Calculated properties

crystal; symmetry; case; theory; remark; result
orthorhombic PdSi; -; neutral Pd self-interstitial, 32-atom simulation cell, Si-rich chemical potentials; PET-OMat-S (machine-learned potential); -; E_form 2.0 eV
Al2AsSb; R3m; -; SCAN; -; "computed largest E_g near the Fermi energy 0.788 eV; computed energy separation between the highest filled and lowest empty states 0.788 eV"
Y₂GaSc₉N₁₂; C2/m; -; MACE-MPA-0+D3(BJ) (machine-learned potential); -; "transverse wave speed c_T in a polycrystalline solid 5.439 km/s; elastic-constant Debye temperature T_D 788.5 K"
InGa₂AlO₆; Cm; neutral Al antisite on the Ga site (site 2 of 2), simulation box of 30 atoms; DFT-PBE; -; "average outward movement of the atoms coordinating the defect site -0.072 angstrom; largest host-atom relaxation distance 0.083 angstrom"
MgZn₂Te₃(112̄0) surface; P3m1; film 8.7 angstroms in thickness; SevenNet-0 (machine-learned potential); -; specific surface energy 0.2 J/m^2
B1 ScN(1 1 0) surface; -; film 9.5 angstroms in thickness; DFT (LDA); -; ionisation energy 3.7 eV
H₄FeMnO₄; P2/m; Cu at the Mn position, on 1 of 4 sublattice sites; DFT (LDA); not the ground state; "net spin magnetisation per cell 32 μ_B; largest single-site spin moment (m_max) 4.562 μ_B"
C11b NbSi₂; I4/mmm; -; DFT-PBEsol; -; density of states N(E) averaged over approximately E_F ± 0.4 eV 0.341 states/eV per atom
NaAu₂; Fd3̄m; neutral Au monovacancy, simulation box of 24 atoms; DFT-PBE; -; "average outward movement of the atoms coordinating the defect site -0.039 angstrom; largest host-atom relaxation distance 0.041 angstrom"
1T'-MoTe₂; -; -; r2SCAN+rVV10; -; density of states N(E) averaged over approximately E_F ± 0.4 eV 0.295 states/eV per atom
Rh5PtB6; R32; neutral Rh vacancy (site 2 of 2), 24-atom cell; DFT-PBEsol; -; density of states N(E) averaged over approximately E_F ± 0.4 eV 0.291 states/eV per atom
GaAl₄PAs₄(112̄0) surface; R3m; film 8.0 angstroms in thickness; DFT-PBE; -; "mean nearest-neighbor separation 2.428 angstrom; film thickness t from the outermost nuclear positions 6.638 angstrom; min. internuclear distance 2.336 angstrom"
La₃LuO₆; Cm; neutral La monovacancy (site 3 of 3), relative to the pure elements, supercell of 30 atoms; DFT-r2SCAN; doubtful: it includes the strain energy of another functional's geometry; E_form 12.7 eV
MnBi₂Se₂Te₂; R3m; 2D form, 1 monolayer; vdW-DF; -; computed energy band gap 0.9 eV
Li₂SbNbO₆; R3; -; DFT-PBE; -; "unit cell dimension a 5.187 angstrom; unit cell dimension c 13.82 angstrom; density 5.019 g/cm3; mean nearest-neighbor separation 1.976 angstrom; mean Li–neighbor distance (3 nearest neighbors) 2.022 angstrom"
Al5PAs4; R3m; (11-20) surface, 8.0 Å film; PBE+D3; doubtful: it includes the strain energy of another functional's geometry; specific surface energy 0.9 J/m^2